Computed values

Rh3La2Si5 [Ibam, orthorhombic], r2SCAN cell and atomic positions, with b > a > c by HSE06 hybrid DFT → ballistic conductance per unit area across the (111) plane 0.324 ×10¹⁵ S/m²
InCa2N [Cmcm, orthorhombic], geometry optimized at the r²SCAN level, axis convention a < c < b by r2SCAN meta-GGA → ballistic conductance per unit area across the (111) plane 0.313 ×10¹⁵ S/m²
Nb3B3C [Cmcm], r2SCAN structure, axes c < a < b by r2SCAN meta-GGA → ballistic conductance per unit area across the (001) plane 0.514 ×10¹⁵ S/m², ballistic conductance per unit area across the (100) plane 0.546 ×10¹⁵ S/m², ballistic conductance per unit area across the (010) plane 0.217 ×10¹⁵ S/m², ballistic conductance per unit area across the (110) plane 0.543 ×10¹⁵ S/m², ballistic conductance per unit area across the (101) plane 0.511 ×10¹⁵ S/m², ballistic conductance per unit area across the (011) plane 0.512 ×10¹⁵ S/m²
CuZr4P [P4/mcc, tetragonal], r2SCAN-optimized geometry by HSE06 hybrid DFT → ballistic conductance per unit area across the (001) plane 0.483 ×10¹⁵ S/m², ballistic conductance per unit area across the (100) plane 0.340 ×10¹⁵ S/m², ballistic conductance per unit area across the (110) plane 0.350 ×10¹⁵ S/m², ballistic conductance per unit area across the (101) plane 0.452 ×10¹⁵ S/m², ballistic conductance per unit area across the (111) plane 0.436 ×10¹⁵ S/m²
hcp ruthenium by RPBE (remark: not checked against measurements) → ballistic conductance per unit area across the (0001) plane 1.64 ×10¹⁵ S/m², ballistic conductance per unit area across the (10-10) plane 1.38 ×10¹⁵ S/m², ballistic conductance per unit area across the (11-20) plane 1.44 ×10¹⁵ S/m², ballistic conductance per unit area across the (10-11) plane 1.59 ×10¹⁵ S/m², orientation-averaged ballistic conductance per unit area 1.59 ×10¹⁵ S/m²
Re3Ge7 [Cmcm, orthorhombic], r2SCAN-relaxed structure, a < b < c by r2SCAN meta-GGA → ballistic conductance per unit area across the (001) plane 0.0697 ×10¹⁵ S/m², ballistic conductance per unit area across the (100) plane 0.159 ×10¹⁵ S/m², ballistic conductance per unit area across the (010) plane 0.0713 ×10¹⁵ S/m², ballistic conductance per unit area across the (110) plane 0.150 ×10¹⁵ S/m², ballistic conductance per unit area across the (101) plane 0.158 ×10¹⁵ S/m², ballistic conductance per unit area across the (011) plane 0.0707 ×10¹⁵ S/m²
Hg4Ni [Im-3m, cubic], r2SCAN-optimized geometry by LAK → ballistic conductance per unit area across the (001) plane 0.276 ×10¹⁵ S/m², ballistic conductance per unit area across the (110) plane 0.294 ×10¹⁵ S/m², ballistic conductance per unit area across the (111) plane 0.312 ×10¹⁵ S/m²
NiMgGe [Pnma, orthorhombic] by RPBE (remark: not checked against measurements) → ballistic conductance per unit area across the (001) plane 0.479 ×10¹⁵ S/m², ballistic conductance per unit area across the (100) plane 0.402 ×10¹⁵ S/m², ballistic conductance per unit area across the (010) plane 0.632 ×10¹⁵ S/m², ballistic conductance per unit area across the (110) plane 0.579 ×10¹⁵ S/m², ballistic conductance per unit area across the (101) plane 0.464 ×10¹⁵ S/m², ballistic conductance per unit area across the (011) plane 0.614 ×10¹⁵ S/m²